First-principles data

HSE06 predicts that a Ga atom (bonded to 3 N at 1.87 to 1.88 Å; 2.4 Å from the defect's centre; 5.7 Å into the GaN from the interface at the Ga face (0001) of GaN) (the lower in binding energy of 2 such) at an N vacancy (charge +3; 5.9 Å into the GaN from the interface at the N face (000-1) of GaN) in a stack of SiO2/GaN (polar faces) (remark: one small model of the interface) has a ground-state IAO charge of Ga of 0.90 e.
RPBE-D3//r²SCAN+rVV10 predicts that C2H6 on pristine freestanding graphene (coverage 0.77 per nm², intact) has an E_ads (negative for stable adsorption) of -0.22 eV.
RPBE gives S solute at the Σ5(210)[001] STGB in fcc Ag (one solute atom per 0.75 nm²) (remark: only its sign in r2SCAN was checked against measurements) a change in ideal work of separation per segregant atom, Rice-Wang thermodynamic model, segregant remaining at its as-fractured site (negative if embrittling) of -0.52 eV.
r2SCAN predicts that a Zn atom (bonded to 4 O; 2.76 Å from the defect) at an O vacancy (charge 0; the missing O was bonded to 3 In and 1 Zn; nearest metals In at 1.5 Å, In at 2.0 Å, Zn at 2.8 Å, In at 2.8 Å and In at 3.3 Å) in low-density amorphous structure of InGaZnO4 at 5.24 grams per cubic centimetre (remark: not checked against measurements; a learned potential made the glass; with the core hole its sign may differ) has a Zn 1s BE shift (initial state only) vs. mean Zn BE of the defect-free film of 0.04 eV and an initial-state chemical shift of the Zn 1s XPS binding energy from the same atom's defect-free value of 0.19 eV.
r²SCAN+rVV10 gives InP(110) + 10.9 H/nm² (adsorbed on the bare surface) (1.47 nm² cell) (remark: a rebuilt layer, which a real surface needn't reach; this method missed its lab check on level shifts) an E_VBM − E_vac for the upper half of the slab of -5.83 eV and a lowest unoccupied state in the upper half of the slab, referenced to the vacuum level of -3.50 eV.
RPBE//rev-vdW-DF2 gives the reaction BOC(CH3)(CHC(CH3)(O))* → acac* + B* on Rh(111) (acac: acetylacetonate) (remark: a much lower path may exist) an Ea from the adsorbed reactant of 1.62 eV.
harmonic transition-state theory on rev-vdW-DF2 gives the dissociation of adsorbed CCHCHO into adsorbed CCHCO and H on Cu(111) (remark: this method missed its lab check on barriers) a log10 kf(200 °C) in s⁻¹ of 2.8, a log10 kf(300 °C) in s⁻¹ of 4.6, a log10 kf(400 °C) in s⁻¹ of 5.9 and a base-10 logarithm of the per-site reverse rate constant in s⁻¹ at 300 °C and unit coverages of 9.7.
r²SCAN+rVV10 gives a shorted ZrO2-based FeCAP (Pca21 phase, (111) orientation) with Rh(111) electrodes (6 cation planes thick, fcc Rh strained to fit the film, abrupt single-domain model, polarization counted from cubic fluorite) (remark: not checked against measurements) a normalized out-of-plane polarization P/P_bulk in the middle of the film of 107 %.
RPBE-D3//r²SCAN+rVV10 predicts that SiMe2(NMe2)2 adsorbed on bare monoclinic HfO2(-111) (coverage 0.76 per nm², intact) (remark: not checked against measurements; at best metastable, as a reacted form is lower in r2SCAN+rVV10) has an E_ads (negative for stable adsorption) of -1.54 eV.
r²SCAN+rVV10//rev-vdW-DF2 predicts that SiH2Cl2 adsorbed on Si-terminated TiSi2(111) (Strukturbericht C54) (remark: the same calculation in rev-vdW-DF2 missed its lab check on binding energies; some starts fell apart, so it may be short-lived) has a harmonic-oscillator adsorption free energy at 10 Pa, 200 °C of 0.71 eV, a harmonic-oscillator adsorption free energy at 10 Pa, 300 °C of 0.95 eV and a harmonic-oscillator adsorption free energy at 10 Pa, 400 °C of 1.19 eV.
r²SCAN+rVV10 gives a surface Al atom (bonded to 3 O, and to I of the adsorbate; 0.8 Å above the adsorbate-free surface's top heavy atom; one of 3 alike) beside reacted SiI4 (split into I3Si (on Al and O) and I (on Al)) on bare, unpassivated (0001) surface of the α polymorph of Al2O3 (coverage 0.73 per nm²) (remark: other products may be lower) a smallest bond length d(Al–O) of 1.71 Å, a longest Al–O bond length of 1.88 Å and a d(Al–I_ads) of 2.50 Å.
RPBE ΔSCF on r²SCAN+rVV10 geometries predicts that a C atom (bonded to H and 2 C, and to Mo of the surface; one of 2 alike) of intact adsorbed Pt(MeCp)Me3 on clean Mo(110) (coverage 0.89 per nm²) (remark: not checked against measurements; partly dissociated, with a bond stretched by over 18%) has a core-level C 1s binding-energy shift (relative to C bonded to H, 2 C and Pt in gaseous Pt(MeCp)Me3, 1.42, 1.43 and 2.33 Å from its heavy neighbours, after adding the adsorbate-free surface's work function) of -1.91 eV.
ωB97M-V/SMD//B3LYP-D4 predicts that the hydrolysis of the Si–C bond of Si(OSiH3)3-CH3 (a low-k organosilicate cluster model) in aqueous solution (3 further explicit waters, in pure water, associative path) (remark: this method missed its lab check) has a relative Gibbs energy of the pre-reactive complex (25 °C, separated reactants as zero) of 27.3 kJ mol⁻¹, a ΔG‡(TS1) relative to separated reactants (Si–O formation + 2 H transfers, 25 °C) of 115.3 kJ mol⁻¹, a free energy of the second transition state (Si–C bond breaking and hydrogen transfer) relative to the isolated reactants at 25 °C of 206.5 kJ mol⁻¹ and a ΔG(separated reactants → product complex) at 25 °C of -66.1 kJ mol⁻¹.
r²SCAN+rVV10 gives an isolated slab of 6 cation layers cut parallel to the (-201) plane of β-Ga2O3 (space group C2/m) (indexed on a 12.2 × 3.0 × 5.8 Å cell, 2×1 cell, with 4 H2O taken up on each face per 45 Å² cell) (remark: not checked against measurements) a vertical distance from cation layer 1 to cation layer 2, counted from the surface and averaged over the upper and lower faces of 1.869 Å, a vertical distance from cation layer 2 to cation layer 3, counted from the surface and averaged over the upper and lower faces of 2.832 Å and a vertical distance from cation layer 3 to cation layer 4, counted from the surface and averaged over the upper and lower faces of 1.844 Å.
transition-state theory on rev-vdW-DF2//r²SCAN+rVV10 gives the reaction Me* + H* → CH4 (ligand's removal by adsorbed hydrogen; following CH4 → Me* + H*) on bare Ir(111) (1.02 nm² cell) (remark: not checked against measurements) a log10 k (k in s⁻¹) at 100 °C of 4.8, a log10 k (k in s⁻¹) at 200 °C of 6.6, a log10 k (k in s⁻¹) at 300 °C of 7.8 and a log10 k (k in s⁻¹) at 400 °C of 8.7.
rev-vdW-DF2 predicts that Zr(N(CH3)2)Cp adsorbed on Si-terminated ZrSi2(021) (axes c < a < b) has a d(Zr_ads–Si_surf), shortest of 2.62 Å, a minimum Zr-Zr bond length between adsorbate and surface of 3.25 Å, a d(N_ads–Zr_surf), shortest of 2.41 Å, a d(Zr–N) in the adsorbate of 2.26 Å, a maximum C–N bond distance in the adsorbate of 1.48 Å and a maximum Zr–C bond distance in the adsorbate of 2.54 Å.
PBEsol on r²SCAN+rVV10 geometries gives a free-standing (100) film of 4 cation layers cut from body-centred tetragonal (P42/mnm) AlN (indexed on a 5.3 × 5.3 × 3.1 Å cell, bare) (remark: not checked against measurements) an E_surf (mean of both faces) of 1.69 J/m², a ΔE vs. bulk WZ (P63mc) of 507.1 meV per cation, an energy of the crystal that it was cut from relative to the bulk wurtzite (P63mc) phase of 76.8 meV per cation and an absolute value of the vacuum-level discontinuity across the film of 0.00 eV.
HSE06 on r²SCAN+rVV10 geometries gives a (111) MgO/BeO superlattice in the rock-salt structure (5 and 1 cation planes in turn, stress-free, space group C2/m) (remark: not checked against measurements) a computed band gap of 6.78 eV.
dielectric-dependent range-separated hybrid r²SCAN gives C on S's site in free-standing monolayer 1T-HfS2 (remark: the same atoms are lower as another defect; such values missed their lab check) a (+1/0) defect level above the top of the valence band of 1.28 eV, a (+1/0) defect level below the bottom of the conduction band of 1.77 eV, an ε(+1/0) − E_vac of -6.21 eV, a (0/-2) defect level above the top of the valence band of 1.68 eV, a (0/-2) defect level below the bottom of the conduction band of 1.37 eV and an ε(0/-2) − E_vac of -5.81 eV.
r²SCAN+rVV10//rev-vdW-DF2 predicts that SiCl2F2* on Si-terminated NiSi2(111) (remark: the same calculation in rev-vdW-DF2 missed its lab check on binding energies) has a harmonic-oscillator adsorption free energy at 10 Pa, 200 °C of 0.86 eV, a harmonic-oscillator adsorption free energy at 10 Pa, 300 °C of 1.09 eV and a harmonic-oscillator adsorption free energy at 10 Pa, 400 °C of 1.32 eV.
ωB97M(2)//PBE0-D3(BJ) predicts that the gas-phase reaction Si(vinyl)(NMe2)3 → Si(NMe2)3 + vinyl (remark: not checked against measurements) has a bond dissociation enthalpy at 298 K of 429.7 kJ mol⁻¹.
PBE0-D3(BJ)//ωB97X-D3(BJ) predicts that gaseous BMe2Cl (name: chlorodimethylborane) (remark: not checked against measurements; the ion is at best metastable) has an adiabatic electron affinity (AEA) of -0.31 eV and a negative-ion vertical detachment energy of 0.50 eV.
ωB97M-V//ωB97X-D3(BJ) gives the gas-phase dissociative electron attachment e⁻ + PtBr(CO) → PtBr⁻ + CO (remark: not checked against measurements; includes a large, rough spin-orbit shift) an Eth (thermochemical, 0 K) of 0.34 eV.
r²SCAN + T-matrix gives oxygen in an interstitial position in beta-Si3N4 (neutral) (remark: not checked against measurements; this method makes the pure crystal's conductivity far too high) a resonance frequency for phonon scattering of 5.4 THz.